Computed values

CaIrGa4 (Pmma), (001) surface, 20.7 Å film by r2SCAN → electron work function 3.33 eV
Zr6IrSn2 (P-62m), Ga substituting for Sn, 1 in 6 by PBEsol → substitutional energy 0.32 eV